Computed values

| formula | space group | functional | remark | piezoelectric stress constant (e11) [C m⁻²] | piezoelectric stress constant (e14) [C m⁻²] | piezoelectric stress constant (e15) [C m⁻²] | piezoelectric stress constant (e22) [C m⁻²] | piezoelectric stress constant (e31) [C m⁻²] | piezoelectric stress constant (e33) [C m⁻²] |
|---|---|---|---|---|---|---|---|---|---|
| Mg2InIrO6 | R3 | r2SCAN and HSE06 | signs depend on the cell's orientation | -0.36 | -0.02 | 0.23 | 0.17 | -0.26 | -0.15 |